Computed values

Formula  Space group  Case  Theory  Result
lanthanum molybdenum oxide LaMoO₄  Cmcm  (100) surface plane, terminated by LaMoO₄ over LaMoO₄  r²SCAN+U  displacement of surface molybdenum atoms away from the middle of the slab -0.28 angstrom; displacement of surface lanthanum atoms away from the middle of the slab -0.15 angstrom
CoAsS  Pmn2₁  (010) surface plane, terminated by S over Co  r²SCAN  displacement of surface sulfur atoms away from the middle of the slab -0.14 angstrom
Sc₇AsS₅  Cmcm  (010) surface plane, terminated by As over 2 S and 2 Sc  r²SCAN  displacement of surface arsenic atoms away from the middle of the slab -0.67 angstrom
CsCl-type ScPt  -  (110) surface plane, terminated by ScPt over ScPt  r²SCAN  displacement of surface platinum atoms away from the middle of the slab -0.23 angstrom; displacement of surface scandium atoms away from the middle of the slab 0.02 angstrom
manganese tantalum sulfide Mn₃Ta₂S₈  Pbam  (110) surface plane, terminated by Mn over S, S and Ta  r²SCAN  displacement of surface manganese atoms away from the middle of the slab -0.07 angstrom
La₄N₂Se₂S  C2/m  (001) surface plane, terminated by Se over La  r²SCAN  displacement of surface selenium atoms away from the middle of the slab -0.30 angstrom
In₂GeSe₄  C2/m  (100) surface plane, terminated by half a layer of Ge over Se  r²SCAN+rVV10  displacement of surface germanium atoms away from the middle of the slab -0.35 angstrom
Ti5Si3C  P63/mcm  (0001) surface, ending in half a plane of Ti2C over Ti3Si3  r²SCAN  displacement of surface titanium atoms away from the middle of the slab -0.05 angstrom; displacement of surface carbon atoms away from the middle of the slab -0.87 angstrom
BiSb₂Te₄  R-3m  (10-11) surface plane, terminated by Te over Sb, Te and Bi  r²SCAN+rVV10  displacement of surface tellurium atoms away from the middle of the slab -0.66 angstrom
Pd₇Ga₃ intermetallic  C2/m  (010) surface plane, terminated by Pd₇Ga₃ over Pd₇Ga₃  r²SCAN  displacement of surface palladium atoms away from the middle of the slab -0.04 angstrom
Gd5Ru2O12  C2/m  (100) surface, ending in 2 Gd over 2 O  r²SCAN  displacement of surface gadolinium atoms away from the middle of the slab -0.27 angstrom
bismuth niobium sulfide Bi₂Nb₃S₆  P6₃/mcm  (10-11) surface plane, terminated by S (out of BiS₂) over Nb, half a layer of S, BiS (out of BiS₂) and Nb  r²SCAN  displacement of surface sulfur atoms away from the middle of the slab 0.06 angstrom
orthorhombic CoSb₂  -  (101) surface plane, terminated by Sb over Co  r²SCAN  displacement of surface antimony atoms away from the middle of the slab -0.16 angstrom
YNiAl₄ intermetallic  Cmcm  (100) surface plane, terminated by YNiAl₄ over YNiAl₄  r²SCAN  displacement of surface nickel atoms away from the middle of the slab -0.07 angstrom; displacement of surface yttrium atoms away from the middle of the slab 0.04 angstrom
Y₂CS  R-3m  (10-11) surface plane, terminated by half a layer of S over Y  r²SCAN  displacement of surface sulfur atoms away from the middle of the slab 0.10 angstrom
copper chromium oxide CuCrO₂  R-3m  (01-12) surface plane, terminated by O over CuCr  r²SCAN+U  displacement of surface oxygen atoms away from the middle of the slab -0.09 angstrom